Task: estimate the PBEsol ΔSCF on r²SCAN+rVV10 geometries result for a surface O atom (bonded to H and Si, and to O of the adsorbate; donating an H bond to O; level with the adsorbate-free surface's top heavy atom) beside adsorbed atomic O on 4H-SiC(0001), with one OH on each top Si atom (coverage 1.02 per nm²) (remark: an idealized termination; at best metastable, as a reacted form is lower; less sure, as electrons probably drifted into a level that the hole pulls down).
Answer: O 1s core ionization energy (relative to the vacuum level of the surface with no adsorbate, calibrated using one experimental peak) 539.44 eV

Q: What does LAK on r²SCAN geometries give for a Zn atom (bonded to 4 O; 3.43 Å from the defect) at interstitial H (charge -1; as H on metal; nearest metals Zn at 1.7 Å, Zn at 2.0 Å, Zn at 2.2 Å, Zn at 3.0 Å and Ga at 3.2 Å) in amorphous Ga-Zn-O with Ga:Zn = 1:5 (remark: such values missed their lab check; a learned potential made the glass; usually not the lowest form at this charge)?
A: The nuclear quadrupole coupling constant C_Q of ⁶⁷Zn is 20.3 MHz.